Simulation summary

compound; symmetry; case; theory; remark; result
GaN with SiO2 films on its polar faces; -; "Si atom (bonded to 3 O at 1.62 to 1.64 Å and 1 Si at 2.39 Å; 1.7 Å from the defect's centre; 4.3 Å into the amorphous SiO2 from the interface at the N face (000-1) of GaN) at an O vacancy (charge 0; 2.7 Å into the amorphous SiO2 from the interface at the N face (000-1) of GaN) in a stack"; r²SCAN ΔSCF on HSE06 geometries; "atoms' shifts narrowly missed their lab check; one small model of the interface; the frozen core made Si's shifts 12% too large in test molecules"; Si 2p chemical shift from the average binding energy in the bulk-like region of the amorphous SiO2 in the absence of the defect -0.78 eV
4H-SiC; P63mc; Se on C's site, 4H polytype, charge 0, on the C site with 4 Si at 1.88 to 1.90 Å, atom: Si with 3 C at 1.86 Å, 1 Se at 2.47 Å and 3 Si at 2.50 to 2.51 Å, 2.5 Å from the defect; HSE06 ΔSCF on r²SCAN geometries; "such values missed their lab check; the frozen core may make Si's shifts 10 to 20% too large"; "Si 2p BE shift referenced to the same crystallographic site in the pristine host -1.13 eV; Si 2p binding energy minus its site-averaged value in the defect-free lattice -1.15 eV"
SiO2/4H-SiC(11-20) structure after nitridation; -; "Si atom (bonded to 1 H at 1.79 Å and 3 C at 1.83 to 1.86 Å; bonded to the added H; 3.9 Å into the 4H-SiC from the interface) at interstitial H (charge +1; 3.3 Å into the 4H-SiC from the interface) in a stack"; r²SCAN ΔSCF on HSE06 geometries; "atoms' shifts narrowly missed their lab check; one small model of the interface; the frozen core made Si's shifts 12% too large in test molecules"; EB(Si 2p, with defect) − EB(Si 2p, same atom without defect) 1.11 eV
SiO2 on Si3N4; -; "Si atom (bonded to 1 O at 1.79 Å and 4 N at 1.79 to 2.00 Å; bonded to the added O; 3.2 Å into the amorphous Si3N4 from the interface) at interstitial O (charge -2; 2.6 Å into the amorphous Si3N4 from the interface) in a stack"; PBEsol ΔSCF on HSE06 geometries; "atoms' shifts narrowly missed their lab check; one small model of the interface; the frozen core made Si's shifts 12% too large in test molecules"; "EB(Si 2p, with defect) − EB(Si 2p, same atom without defect) -0.91 eV; Si 2p core-level shift in the initial-state approximation, with respect to the same atom in the absence of the defect -0.84 eV; Si 2p ΔBE, final-state part (with defect minus without, same atom) -0.07 eV"
SiO2/Si(111) interface; -; "Si atom (bonded to 3 Si at 2.35 to 2.36 Å; 0.0 Å from the defect's centre; 0.7 Å into the Si from the interface) at a Si dangling bond (backed by three Si, a centre of the Pb family) (charge -1; 0.7 Å into the Si from the interface) in a stack"; r²SCAN ΔSCF on HSE06 geometries; "atoms' shifts narrowly missed their lab check; one small model of the interface; the frozen core made Si's shifts 12% too large in test molecules"; ΔBE(Si 2p) vs. the interior mean of defect-free Si -1.54 eV